First-principles data

Tl(0001) grown on hexagonal BN(0001)
functional: r2SCAN+rVV10
remark: this method failed a lab check: work of separation
work of separation: 0.303 J/m²

Fm-3m NaF(100) on P63/mmc LiO(10-10), fit 3
functional: r2SCAN+rVV10 with HSE06 band edges
valence offset (film less substrate): -3.36 eV
conduction offset (film less substrate): 1.12 eV

P63/mmc Ti(10-10) on P-4m2 Ga2AsP(100) [zincblende (110)]
functional: r2SCAN+rVV10
remark: this method failed a lab check: work of separation
work of separation: 3.18 J/m²

P42/mnm MgF2(110) on P-421m AgYTe2(100), fit 2
functional: r2SCAN+rVV10
work of separation: 0.357 J/m²
shortest distance across: 2.22 Å
interface dipole: -0.727 eV

HoNi4Al (No. 65)
functional: DFT-r2SCAN
work of adhesion to Mg(0001) by r2SCAN: 2.33 J/m²
wetting ratio with Mg(0001) by r2SCAN: 1.91

Bi(0001) grown on cubic ZnS(100)
functional: r2SCAN+rVV10
shortest distance across: 2.82 Å
interface dipole: -0.693 eV

Sc5Ti6B10C6 (No. 164), partner: Cu(001)
functional: DFT-r2SCAN
work of adhesion to Cu(001) by r2SCAN: 4.17 J/m²

Pt(100) grown on NaF(100)
functional: r2SCAN+rVV10
shortest distance across: 2.44 Å
interface dipole: 1.75 eV

Co2Si on ZnS(110)
functional: r2SCAN with HSE06 band edges
remark: this method failed a lab check: a barrier's change between two contacts on one III–V crystal; this method failed a lab check: a barrier's change between two nitrides or other such compounds on Si or Ge
electron barrier: 1.74 eV
hole barrier: 1.61 eV

PdHf3O8 (No. 30)
functional: DFT-r2SCAN
magnetic moment: 0.00 μB/atom

SnO2(100)/Ba3V2O8(01-12) stack
functional: r2SCAN+rVV10 with HSE06 band edges
valence offset (film less substrate): -0.810 eV
conduction offset (film less substrate): -3.30 eV

Mo(110)–zircon-type HfSiO4(100) interface
functional: r2SCAN+rVV10 with HSE06 band edges
electron barrier: 2.53 eV

Ag(111) grown on cubic ZnS(110), coincidence cell 3
functional: r2SCAN+rVV10
remark: this method failed a lab check: work of separation
work of separation: 0.790 J/m²

BPO4(100) grown on SiC(100) (F-43m)
functional: r2SCAN+rVV10
shortest distance across: 1.34 Å

BaF2(111)/CaI2(0001) stack
functional: r2SCAN+rVV10 with HSE06 band edges
valence offset (film less substrate): -2.01 eV
conduction offset (film less substrate): 2.55 eV

Si(100) grown on Te(10-10)
functional: r2SCAN+rVV10
work of separation: 1.19 J/m²
shortest distance across: 2.53 Å
interface dipole: -0.209 eV

TaS2/monolayer ZrS2
functional: r2SCAN+rVV10 with HSE06 band edges
remark: this method failed a lab check: a barrier's change between two contacts, against spectra
electron barrier: 1.02 eV
hole barrier: 0.970 eV

NaNbO3/NaSbO3 heterojunction, (001) orientation, at the in-plane lattice constant of SrTiO3
functional: a dielectric-dependent hybrid with spin–orbit coupling
hole barrier from the first layer into the second: 0.585 eV
theoretical first layer's gap: 3.48 eV
theoretical second layer's gap: 3.31 eV

SrO(100) grown on CsS(011)
functional: r2SCAN+rVV10
work of separation: 0.283 J/m²
shortest distance across: 3.09 Å
interface dipole: 0.849 eV

Yb(110) grown on cubic ZnS(110)
functional: r2SCAN+rVV10
shortest distance across: 2.69 Å
interface dipole: -1.51 eV

bilayer 1T′-MoTe2
functional: r2SCAN+rVV10
normal stiffness: 44.1 GPa/nm
shear stiffness: 15.3 GPa/nm
gap between the layers' outermost nuclei: 3.04 Å

In0.3125Ga0.6875As/In0.4375Al0.5625As0.25P0.75 on In0.125Ga0.875As(001)
functional: HSE06 with spin–orbit coupling
electron barrier from the first layer into the second: 0.503 eV
hole barrier from the first layer into the second: 0.703 eV
theoretical first layer's gap: 0.848 eV
theoretical second layer's gap: 2.05 eV

MgTi3N (No. 221)
functional: DFT-r2SCAN
shear modulus: 86 GPa
Young's modulus: 216 GPa

WS2(0001) grown on AlInN2(010) [wurtzite (10-10)]
functional: r2SCAN+rVV10
work of separation: 0.649 J/m²
shortest distance across: 2.83 Å
interface dipole: -0.321 eV

SrHfO3(010) grown on SnO(001)
functional: r2SCAN+rVV10
work of separation: 0.419 J/m²
shortest distance across: 3.19 Å
interface dipole: 0.0419 eV

WC(10-10) grown on Ni3P(110)
functional: r2SCAN+rVV10
work of separation: 3.39 J/m²
shortest distance across: 1.89 Å
contact potential: 0.717 eV

Sc6CoTe2 (No. 189)
functional: DFT-r2SCAN
largest atomic moment: 1.12 μB
magnetisation: 0.00 T
size of the spin polarisation at Fermi level: 0.00 %
lead of parallel spins over the best other order: -16 meV per magnetic atom

TiN(100) grown on CaSe(100)
functional: r2SCAN+rVV10
shortest distance across: 3.04 Å
interface dipole: 0.383 eV

ZnCl2(010)/cubic ZnS(110) stack
functional: r2SCAN+rVV10 with HSE06 band edges
valence offset (film less substrate): -1.83 eV
conduction offset (film less substrate): 0.338 eV

MgBr2(0001)/hexagonal MoS2(0001) stack, coincidence cell 2
functional: r2SCAN+rVV10 with HSE06 band edges
valence offset (film less substrate): -2.27 eV
conduction offset (film less substrate): 1.74 eV

CuAl2-type Zr2Ni, partner: MgO(001)
functional: DFT-r2SCAN
work of adhesion to MgO(001) by r2SCAN: 0.84 J/m²
wetting ratio with MgO(001) by r2SCAN: 0.22
energy of the interface with MgO(001) by r2SCAN: 2.17 J/m²

Ag(111) grown on Sm2O2S(01-11), coincidence cell 2
functional: r2SCAN+rVV10
remark: this method failed a lab check: work of separation
work of separation: 0.813 J/m²